Calculations on NH2NH(ads) → NHNH(ads) + H(ads) on the Pt(111) surface with RPBE//rev-vdW-DF2 yield an activation barrier from the adsorbed reactant of 1.01 eV.